Computed values

Compound & Symmetry & Method & Enthalpy of formation [eV per atom] & experimental value \\
\hline
MnPdO6 & P1 & r²SCAN+rVV10 & -0.41 & - \\
Rh$_{2}$IrInB & P4/mmm, No. 123 & r²SCAN & -0.35 & - \\
Ba$_{2}$Ag$_{3}$ZnSn$_{4}$ & P-4m2, No. 115 & r²SCAN & -0.42 & - \\
In$_{2}$SbAs & I-42d, No. 122 & r²SCAN+rVV10 & -0.27 & - \\
Pd$_{2}$BiTe & Pbcm, No. 57 & r²SCAN & -0.34 & - \\
SeO2 & P212121 & r²SCAN+rVV10 & -0.73 & SeO2 (P42/mbc): formation enthalpy = -225.35 kJ/mol (298 K) \\
YAu3Ga & Pnma & r²SCAN & -0.64 & - \\
IrPd$_{3}$Ga$_{4}$ & R3, No. 146 & r²SCAN & -0.60 & - \\
C$_{5}$H$_{11}$F$_{3}$N$_{2}$ & P-1, No. 2 & r²SCAN+rVV10 & -0.57 & - \\
VNi$_{9}$Si$_{2}$ & P4/mmm, No. 123 & r²SCAN & -0.36 & - \\
LaPd$_{6}$Si$_{6}$ & Ibam, No. 72 & r²SCAN & -0.69 & - \\
MgNi$_{4}$In$_{8}$ & I4/mmm, No. 139 & r²SCAN & -0.06 & - \\
Rb$_{2}$NiPt$_{2}$S$_{4}$ & Fmmm, No. 69 & r²SCAN+rVV10 & -0.85 & - \\
Eu$_{7}$H$_{12}$Cl$_{2}$ & P-6, No. 174 & r²SCAN & -1.00 & - \\
CuAu$_{2}$AlTe$_{4}$ & I-42m, No. 121 & r²SCAN+rVV10 & -0.15 & - \\
Sr$_{3}$Al$_{5}$ & P6$_{3}$/mmc, No. 194 & r²SCAN & -0.29 & - \\
Ag10Si4O13 & P-1 & r²SCAN & -1.41 & - \\
Sr2GdCu2GaO7 & Ima2 & r²SCAN & -2.34 & - \\
Pd$_{2}$AgSb$_{2}$ & C2/m, No. 12 & r²SCAN & -0.25 & - \\
K$_{2}$SbCl$_{5}$ & P2$_{1}$/c, No. 14 & r²SCAN+rVV10 & -1.74 & - \\
PbTaSe$_{2}$ & P-6m2, No. 187 & r²SCAN & -0.69 & - \\
BaMgIn & C2/m, No. 12 & r²SCAN & -0.40 & - \\
BaMgCuGa & R3m, No. 160 & r²SCAN & -0.21 & - \\
C$_{16}$H$_{18}$NPS$_{2}$ & P-1, No. 2 & r²SCAN+rVV10 & -0.05 & - \\